Computed values

crystal & symmetry & case & theory & remark & strontium-87 Fermi-contact hyperfine coupling [MHz] & axial part (A∥ − A_iso)/2 of the ⁸⁷Sr hyperfine interaction [MHz] \\
\hline
tetragonal SrTiO3 & - & Na(Sr)–Na(Sr) center, charge -1, spin 1/2, about C1 symmetry, nucleus: Sr with 12 O at 2.59 to 2.93 Å, 2.79 Å from the atom with the most spin & r²SCAN on HSE06 geometries & this charge is never the stable one; some of the distortion may be the host's own; the isotropic part lacks core polarization & 3.42 & -0.10 \\
baddeleyite-type HfO2 & - & H(i)–Sr(Hf) center, charge 0, spin 1/2, about C1 symmetry, nucleus: Sr with 7 O at 2.30 to 2.49 Å and 1 H at 2.75 Å, part of the defect, 2.36 Å from the atom with the most spin & DFT-HSE06 & this charge is never the stable one; the isotropic part lacks core polarization & -18.0 & -5.63 \\
ordered Hf0.5Zr0.5O2 & Pc & Ta(Hf)–Sr(Hf) center, polar orthorhombic phase, Hf and Zr in alternate (001) planes, charge 0, spin 1/2, about C1 symmetry, nucleus: Sr with 8 O at 2.32 to 3.05 Å, part of the defect, 2.33 Å from the atom with the most spin & DD-PBE0 on HSE06 geometries & this charge is never the stable one; the isotropic part lacks core polarization & -18.7 & -6.84 \\
m-ZrO2 & - & Sr(Zr)–Nb(Zr) center, charge -2, spin 1/2, about C1 symmetry, nucleus: Sr with 7 O at 2.29 to 2.48 Å, part of the defect, 3.34 Å from the atom with the most spin & DD-PBE0 on HSE06 geometries & the isotropic part lacks core polarization & -0.29 & -0.12 \\